Simulation summary

Task: estimate the PBEsol result for the TiTaGe2Si2(110) surface in F222, orthorhombic (d_slab = 6.3 Å).
Answer: surface energy 1.97 J/m²

Task: estimate the PBEsol result for C_{N} in B1 ScN (substituted fraction x = 1/16) (remark: doubtful).
Answer: density of states within about 0.4 eV of the Fermi level 0.127 states/eV per atom

As measured, LiTaO3 (R3c) has a band gap of 4.7 eV.
Task: estimate the LDA result for ferroelectric LiTaO3.
Answer: calculated band gap 3.59 eV

Task: estimate the PET-OMat-S (machine-learned potential) result for Pb_{In} in InGaSb2 (indium gallium antimonide) in P3m1, trigonal (substituted fraction x = 1/9).
Answer: substitution energy 0.71 eV

Task: estimate the LDA result for Ti2HfCN2 in P-3m1, trigonal.
Answer: formation energy -1.79 eV per atom

Task: estimate the r2SCAN result for cubic spinel ZnIn2O4.
Answer: bulk modulus 157 GPa

Task: estimate the PBEsol result for neutral V_{N} in ZrHfCN in P4/mmm, tetragonal (32-atom supercell).
Answer: density of states within about 0.4 eV of the Fermi level 0.231 states/eV per atom

Task: estimate the PBE result for Li2PtH4 (lithium platinum hydride) in I4/mmm, tetragonal.
Answer: mean electronic relative permittivity 4.656 and long-wavelength refractive index (mean over directions) 2.158

Q: What does PBE+D3(BJ) give for neutral H_{i} in Ga4TeSe2S in P3m1, trigonal (32-atom supercell) (remark: doubtful)?
A: The net spin moment of the cell is 0.445 μB and the largest spin moment on one atom is 0.017 μB.

Task: estimate the LDA result for the (010) surface of La2CdSi in Amm2 (4.5 Å film) (remark: doubtful: it includes the strain energy of another functional's geometry).
Answer: surface energy 1.05 J/m²

Q: What does r2SCAN give for Sb_{S} (site 3 of 4) in NbW3S8 (niobium tungsten sulfide) in P-6m2, hexagonal (substituted fraction x = 1/24) (remark: doubtful)?
A: The density of states within about 0.4 eV of the Fermi level is 0.298 states/eV per atom.

Task: estimate the PBE result for the (100) facet of Ga2AlSb3 (gallium aluminum antimonide) in I-4m2, tetragonal (d_slab = 4.4 Å).
Answer: ionization potential 4.96 eV